{"formula": "amorphous InGaZnO4 with 6.9 OH per nm²", "case": "surface Ga atom (bonded to 4 O, and to N of the adsorbate; 0.9 Å below the adsorbate-free surface's top heavy atom; one of 2 alike) beside intact adsorbed Sn(NMe2)4, coverage 0.86 per nm²", "xc": "r2SCAN+rVV10", "remark": "one small patch, and a learned potential made the glass; the surface is metastable, as it has a lower form; at best metastable, as a reacted form is lower", "shortest bond length Ga-O [Å]": 1.84, "longest bond length Ga-O [Å]": 1.98, "bond length Ga-N (to the adsorbate) [Å]": 2.05}